Compound	Symmetry	Theory	Cell volume per atom [Å³ per atom]
ZrPI	Pmmn, #59	r2SCAN+D4	30.2